Computed values

* CdNiYSi₂ in I-4m2: MACE-MPA-0 (machine-learned potential) elastic stiffness c44 56.89 GPa, polycrystalline Poisson's ratio ν (Hill average) 0.279, speed of sound (longitudinal, polycrystalline) 5.403 km/s, aggregate shear-wave velocity VS 2.993 km/s, ΘD (elastic) 381.4 K
* ordered KBr₀.₂I₀.₈ in I4/mmm: PET-MAD-S 1.6 (machine-learned potential) elastic stiffness c44 4.46 GPa, polycrystalline Poisson's ratio ν (Hill average) 0.253, speed of sound (longitudinal, polycrystalline) 2.700 km/s, aggregate shear-wave velocity VS 1.552 km/s, ΘD (elastic) 146.8 K
* Cs2RhF5 in P4/mmm: PBEsol elastic stiffness c44 11.46 GPa, polycrystalline Poisson's ratio ν (Hill average) 0.274, speed of sound (longitudinal, polycrystalline) 3.059 km/s, aggregate shear-wave velocity VS 1.707 km/s, ΘD (elastic) 203.9 K
* ordered LiIn₀.₇₅Ga₀.₂₅ in P4/mmm: PET-OMat-S (machine-learned potential) (remark: doubtful: it relaxed to a cell whose proportions differ from the given one's by over 8%) elastic stiffness c44 33.35 GPa, polycrystalline Poisson's ratio ν (Hill average) 0.253
* magnesium polonide (MgPo) in F-43m: PBEsol elastic stiffness c44 12.94 GPa, polycrystalline Poisson's ratio ν (Hill average) 0.363, speed of sound (longitudinal, polycrystalline) 2.837 km/s, aggregate shear-wave velocity VS 1.317 km/s, ΘD (elastic) 133.2 K
* CuPdLa₂ in P4/mmm: MACE-MPA-0 (machine-learned potential) elastic stiffness c44 13.31 GPa, polycrystalline Poisson's ratio ν (Hill average) 0.365, speed of sound (longitudinal, polycrystalline) 3.130 km/s, aggregate shear-wave velocity VS 1.442 km/s, ΘD (elastic) 166.0 K
* Ir₂TaV₅ in P-4m2: SevenNet-l3i5 (machine-learned potential) elastic stiffness c44 37.34 GPa, polycrystalline Poisson's ratio ν (Hill average) 0.408, speed of sound (longitudinal, polycrystalline) 5.045 km/s, aggregate shear-wave velocity VS 1.991 km/s, ΘD (elastic) 276.2 K
* RbLuO2 in P63/mmc: MACE-MPA-0 (machine-learned potential) elastic stiffness c44 33.14 GPa, polycrystalline Poisson's ratio ν (Hill average) 0.247, speed of sound (longitudinal, polycrystalline) 4.536 km/s, aggregate shear-wave velocity VS 2.630 km/s, ΘD (elastic) 340.9 K
* TlLi₂PO₄ in I-42m: HISS+SOC elastic stiffness c44 -27.12 GPa
* InGaBi2 in I-42d: PET-MAD-S 1.6 (machine-learned potential) elastic stiffness c44 26.65 GPa, polycrystalline Poisson's ratio ν (Hill average) 0.266, speed of sound (longitudinal, polycrystalline) 2.983 km/s, aggregate shear-wave velocity VS 1.684 km/s, ΘD (elastic) 170.3 K
* GaInPdBa in R3m: PET-MAD-S 1.6 (machine-learned potential) elastic stiffness c44 21.15 GPa, polycrystalline Poisson's ratio ν (Hill average) 0.322, speed of sound (longitudinal, polycrystalline) 3.506 km/s, aggregate shear-wave velocity VS 1.795 km/s, ΘD (elastic) 199.9 K
* ordered Cd₀.₇₅Hg₀.₂₅S₀.₂₅Te₀.₇₅ in P3m1: PBEsol elastic stiffness c44 11.79 GPa, polycrystalline Poisson's ratio ν (Hill average) 0.361, speed of sound (longitudinal, polycrystalline) 3.160 km/s, aggregate shear-wave velocity VS 1.475 km/s, ΘD (elastic) 156.1 K
* In4AuCu in I422: PET-MAD-S 1.6 (machine-learned potential) elastic stiffness c44 8.76 GPa, polycrystalline Poisson's ratio ν (Hill average) 0.385, speed of sound (longitudinal, polycrystalline) 2.914 km/s, aggregate shear-wave velocity VS 1.261 km/s, ΘD (elastic) 153.9 K
* SnGeSb₂S₅ in R3m: rVV10 elastic stiffness c44 13.26 GPa, polycrystalline Poisson's ratio ν (Hill average) 0.322
* famatinite-type In3GaAs4 in I-42m: PET-OMAD-S (machine-learned potential) elastic stiffness c44 35.33 GPa, polycrystalline Poisson's ratio ν (Hill average) 0.293, theoretical Vickers hardness (Hv, empirical model) 4.007 GPa, speed of sound (longitudinal, polycrystalline) 4.046 km/s, aggregate shear-wave velocity VS 2.190 km/s, ΘD (elastic) 243.2 K
* IrCdLiH₆ in F-43m: PBEsol elastic stiffness c44 31.28 GPa, polycrystalline Poisson's ratio ν (Hill average) 0.314, speed of sound (longitudinal, polycrystalline) 3.944 km/s, aggregate shear-wave velocity VS 2.053 km/s, ΘD (elastic) 335.6 K
* AgCu in P-6m2: SevenNet-0 (machine-learned potential) elastic stiffness c44 23.02 GPa, polycrystalline Poisson's ratio ν (Hill average) 0.390, speed of sound (longitudinal, polycrystalline) 3.779 km/s, aggregate shear-wave velocity VS 1.607 km/s, ΘD (elastic) 218.1 K
* digallium pentatelluride (Ga₂Te₅) in I4/m: PBEsol elastic stiffness c44 17.80 GPa, polycrystalline Poisson's ratio ν (Hill average) 0.160, speed of sound (longitudinal, polycrystalline) 2.835 km/s, aggregate shear-wave velocity VS 1.803 km/s, ΘD (elastic) 189.7 K
* ordered Zn₀.₂₅Hg₀.₇₅S₀.₅Te₀.₅ in R3m: Stillinger-Weber (force field) elastic stiffness c44 18.01 GPa, polycrystalline Poisson's ratio ν (Hill average) 0.350, speed of sound (longitudinal, polycrystalline) 3.279 km/s, aggregate shear-wave velocity VS 1.576 km/s, ΘD (elastic) 174.2 K
* LiYPdSi in F-43m: BEEF-vdW elastic stiffness c44 51.51 GPa, polycrystalline Poisson's ratio ν (Hill average) 0.317, speed of sound (longitudinal, polycrystalline) 5.060 km/s, aggregate shear-wave velocity VS 2.620 km/s, ΘD (elastic) 340.1 K
* ordered Al₀.₆Ga₀.₄As in R3m: GFN1-xTB (tight binding) elastic stiffness c44 25.36 GPa, polycrystalline Poisson's ratio ν (Hill average) 0.299, theoretical Vickers hardness (Hv, empirical model) 4.370 GPa, speed of sound (longitudinal, polycrystalline) 4.805 km/s, aggregate shear-wave velocity VS 2.573 km/s, ΘD (elastic) 302.6 K
* SrRhGa in P4/nmm: MACE-MPA-0 (machine-learned potential) elastic stiffness c44 21.93 GPa, polycrystalline Poisson's ratio ν (Hill average) 0.208, speed of sound (longitudinal, polycrystalline) 3.170 km/s, aggregate shear-wave velocity VS 1.924 km/s, ΘD (elastic) 217.5 K
* stannite CdCu₂GeTe₄: PET-OMAD-S (machine-learned potential) elastic stiffness c44 25.92 GPa, polycrystalline Poisson's ratio ν (Hill average) 0.333, speed of sound (longitudinal, polycrystalline) 3.543 km/s, aggregate shear-wave velocity VS 1.773 km/s, ΘD (elastic) 194.7 K
* LuLi₃Br₆ in R3: SevenNet-l3i5 (machine-learned potential) elastic stiffness c44 8.00 GPa, polycrystalline Poisson's ratio ν (Hill average) 0.293, speed of sound (longitudinal, polycrystalline) 2.725 km/s, aggregate shear-wave velocity VS 1.475 km/s, ΘD (elastic) 164.9 K